Formula & Case & Method & Remark & Difference in average electron barrier height of the two interfaces (polarization up minus down) [eV] & [E(P↑) − E(P↓)]/A [J m-2] \\
\hline
a shorted capacitor of wurtzite Al0.67Sc0.33N (0001) on Mo(110) and under Al(111) & 8 cation planes thick, ordered alloy with zigzag chains of the rarer cation, bcc Mo and fcc Al strained to fit the film, abrupt single-domain model & PBEsol on r²SCAN+rVV10 geometries & not checked against measurements; an electrode reconstructed & -0.18 & 0.12 \\
slab of hexagonal wurtzite AlN(0001) in contact on both sides with the (0001) surface of short-circuited ruthenium electrodes & 8 cation planes thick, hcp Ru strained to fit the film, abrupt single-domain model, with 1/3 N added for each outermost cation at its top interface & LDA on r²SCAN+rVV10 geometries & not checked against measurements & 0.17 & -1.06 \\